First-principles data

| compound | space group | theory | electron occupation of the 4s subshell per arsenic atom | As 4s-band center vs. VBM (occupied states) [eV] | electron occupation of the 4p subshell per arsenic atom | As 4p-band center vs. VBM (occupied states) [eV] | electron occupation of the 2p subshell per oxygen atom | O 2p-band center vs. VBM (occupied states) [eV] |
|---|---|---|---|---|---|---|---|---|
| BiCd₂O₂(AsO₄) | Cmc2₁ | r2SCAN | 0.5 | -8.70 | 1.2 | -4.87 | 5.1 | -2.57 |